Calculated properties

trigonal HfPbSe₃Te (space group P3m1) was studied in r2SCAN+D3(BJ), where its mean atomic volume equals 28.0 Å³ per atom.